Q: What does r2SCAN+rVV10 give for ordered CdTe$_{0.25}$S$_{0.75}$(110) surface [No. 31]?
A: The surface energy σ is 0.46 J/m².

Task: estimate the DFT-r2SCAN result for Ni$_2$PdP(101) surface [No. 82] (treated as non-magnetic).
Answer: surface energy σ 1.54 J/m²

Q: What does DFT-r2SCAN give for the (10-11) surface of Mg2Rh3Si [R-3m]?
A: The surface energy σ is 1.59 J/m².

Task: estimate the DFT-r2SCAN result for the (10-12) surface of SrIr2P2 [P3221].
Answer: surface energy σ 1.34 J/m²